Simulation summary

Task: estimate the optB86b-vdW on r2SCAN geometries result for Be on Ir's site in IrSi (space group Pnma) (rich limits set by the pure elements or spontaneous vacancies, ignoring other compounds) (remark: not checked against measurements).
Answer: heat of solution of bulk beryllium at the Ir-rich limit 0.89 eV and heat of solution of bulk beryllium at the Si-rich limit -0.41 eV

Q: What does r2SCAN+rVV10 on r2SCAN geometries give for W_i in amorphous Zr2Al2O7 (+1 charge state, Fermi level at the middle of the gap, averaged over supercells using the most stable site in each) (remark: not checked against measurements; a learned potential made the glass)?
A: The solution energy with respect to elemental bulk W is 3.27 eV and the E_sol vs. isolated W atom is -5.08 eV.

Q: What does optB86b-vdW on r2SCAN geometries give for Pt in an interstitial position in orthorhombic Ni2Si (space group Pnma) (remark: not checked against measurements; it pushes an atom of Ni off its site)?
A: The Pt defect formation energy (reference: elemental bulk Pt) is 2.88 eV.

Q: What does optB86b-vdW on r2SCAN geometries give for Si on N's site in W2N (space group I41/amd) (remark: not checked against measurements; the host's order may not be its lowest)?
A: The E_sol(Si) vs. bulk Si and N2 is 4.72 eV.

Task: estimate the r2SCAN result for Si at the C position in cubic CNb (space group Fm-3m) (Δμi ≤ 0 and vacancy E_f ≥ 0 as the only bounds on the rich limits, no limits from other compounds) (remark: not checked against measurements).
Answer: heat of solution of bulk silicon at the Nb-rich limit 3.31 eV and heat of solution of bulk silicon at the C-rich limit 3.37 eV

Q: What does RPBE on rescaled r2SCAN geometries give for Br at a vacancy trap on the Si sublattice of orthorhombic Si2Ti (space group Cmcm) (symmetry-distinct Si site of lowest energy, 4 Br–Ti and 8 Br–Si contacts, vacancy creation included, Br via conversion of HBr to H2, elemental Si reservoir) (remark: not checked against measurements)?
A: The solution energy E_sol excluding zero-point energy is 3.72 eV and the E_sol incl. r2SCAN ZPE is 3.72 eV.

Task: estimate the RPBE on r2SCAN geometries result for Cd in an interstitial position in cubic Ni3Si (space group Pm-3m) (remark: not checked against measurements; it pushes an atom of Ni off its site).
Answer: Cd defect formation energy (reference: elemental bulk Cd) 4.75 eV

Q: What does r2SCAN+rVV10 on r2SCAN geometries give for an extra Co atom in densified amorphous SiO2 (+3 charge state, Fermi level at the middle of the gap, averaged over supercells using the most stable site in each) (remark: not checked against measurements; the glass is a bond-switching model; charge or spin leaves the guest in some cells)?
A: The solution energy with respect to elemental bulk Co is 7.40 eV and the E_sol vs. isolated Co atom is 2.51 eV.

Q: What does RPBE on rescaled r2SCAN geometries give for O in an interstitial position in orthorhombic CMo2 (space group Pbcn) (preferred site, O from H2O with H2 evolution) (remark: not checked against measurements; the lowest interstitial has a host atom off its site, which may take a high barrier to reach; in the undisturbed crystal it would dissolve less, bind to vacancies more strongly and perhaps move faster)?
A: The solution energy E_sol excluding zero-point energy is 2.50 eV and the E_sol incl. r2SCAN ZPE is 2.33 eV.

Task: estimate the RPBE on rescaled r2SCAN geometries result for interstitial C in Ta (space group P42/mnm) (most stable site, C next to 7 Ta, C taken from CH4 with release of H2) (remark: the same calculation in r2SCAN missed its lab check on heats of solution).
Answer: solution energy E_sol excluding zero-point energy 0.72 eV and E_sol incl. r2SCAN ZPE 0.17 eV

Q: What does r2SCAN give for Li in an interstitial position in hexagonal AlCTa2 (space group P63/mmc) (remark: not checked against measurements)?
A: The Li defect formation energy (reference: elemental bulk Li) is 1.60 eV.

Q: What does RPBE on r2SCAN geometries give for vanadium at the Rh position in orthorhombic RhSi (space group Pnma) (Δμi ≤ 0 and vacancy E_f ≥ 0 as the only bounds on the rich limits, no limits from other compounds) (remark: not checked against measurements)?
A: The heat of solution of bulk vanadium at the Rh-rich limit is 1.42 eV and the heat of solution of bulk vanadium at the Si-rich limit is -0.16 eV.